Calculated properties

AM05 gives BaCuO2 (P3121) an average DOS within approximately ±0.4 eV of the Fermi level of 0.571 states/eV per atom.
vdW-DF2 gives the (110) surface of GeSiC (I41md) (14.2 Å film) (remark: doubtful: it includes the strain energy of another functional's geometry) a surface energy per unit area of 1.05 J m-2.
r2SCAN gives substitutional phosphorus on the selenium site (next to 4 Zn) in ZnMgSSe (Cm) (16.7% P) an a-axis lattice constant of 14.82 Å, a b of 3.939 Å, a c of 9.595 Å, an average of the 4 shortest interatomic distances from the doping site of 2.348 Å and a volume change per atom of -1.115 %.
BEEF-vdW gives Te substituting for I (3-fold site) in SrIn2I4 (C2/m) (1 in 20) a total spin magnetic moment of the cell of 1.003 μB and a largest local magnetic moment (spin contribution) of 0.254 μB.
r2SCAN predicts that the (001) VOF surface (Pnma) (10.3 Å film) has a CBM depth below vacuum of 4.79 eV.
PBEsol gives Hg4CdSe3STe (C2221) a mean atomic volume of 29.0 Å^3/atom.
PBEsol+SOC predicts that the (10-10) PbAgPr surface (P63mc) (8.4 Å film) (remark: not the ground state) has a work function φ of 4.34 eV.
HSE06 predicts that substitutional hafnium on the indium site in chalcopyrite InCuS2 (1 in 8) has a calculated max. energy gap near EF of 1.333 eV and a calculated energy separation between the highest filled and lowest empty states of 0.000 eV. Measurements on undoped InCuS2 (I-42d) find a band gap of 1.55 eV (bulk).
sX-LDA gives the (001) PdAsS surface (P213) (8.9 Å film) a calculated band gap of 0.00 eV.
revTPSS predicts that P substituting for N (next to 6 Sc) in ZrSc3N4 (Pm-3m) (1 in 16) (remark: doubtful: it includes the strain energy of another functional's geometry) has an energy of substitution of 3.00 eV.
r2SCAN gives NiYF5 (C2/c) (remark: not the ground state) a mean atomic volume of 14.2 Å^3/atom.
r2SCAN gives substitutional bromine on the selenium site in Al2CuAsSe2 (I-4m2) (1 in 10) an a-axis lattice constant of 3.967 Å, a c of 17.00 Å, an average of the 4 shortest interatomic distances from the doping site of 2.735 Å and a volume change per atom of 1.212 %.
LDA predicts that Au substituting for Pt (site 1 of 3) in Pt3Si (C2/m) (1 in 24) has an average DOS within approximately ±0.4 eV of the Fermi level of 0.322 states/eV per atom.
r²SCAN+rVV10 predicts that the (001) Cu4Ni4Pd surface (I4/mmm) (7.1 Å film) has a work function φ of 4.73 eV.
PBEsol gives the (001) VYO3 surface (Pnma) (7.8 Å film) a surface energy per unit area of 1.51 J m-2.
HSE06 predicts that substitutional antimony on the germanium site (6-fold site) in Al6Ge5 (R-3c) (1 in 30) (remark: doubtful: the cell isn't fully relaxed) has an energy of substitution of 0.69 eV.